| crystal | case | theory | remark | Ga 2p3/2 binding energy shift relative to the substrate peak [eV] |
|---|---|---|---|---|
| pristine surface of amorphous InGaZnO₄ | surface Ga atom (bonded to 4 O, and to F of the adsorbate; 1.9 Å below the adsorbate-free surface's top heavy atom) beside reacted CF2 (split into CF (on Ga and O) and F (on Ga and Zn)), 0.86 nm⁻² coverage | PBEsol ΔSCF on r2SCAN+rVV10 geometries | its lab check passed, but had no case like this; one small patch, and a learned potential made the glass; other products may be lower | 0.73 |